Calculations on the (010) surface plane of InAl₃As₃Sb (space group No. 8) (4.2 Å film) with HSE06 yield a surface energy of 0.5 J/m^2.
With PBEsol, we obtain for the Hg_Au defect in KAuC₂ (space group No. 123) (1 in 8) (remark: doubtful) a substitutional energy of 1.1 eV.
Calculations on Ba₂Sr₆Ca (space group No. 12) with r2SCAN yield a formation energy per atom of 0.0 eV per atom.
Calculations on B5P2AsBi2 (space group P1) with PET-MAD-S 1.6 (machine-learned potential) yield a Θ_D (elastic) of 516.9 K.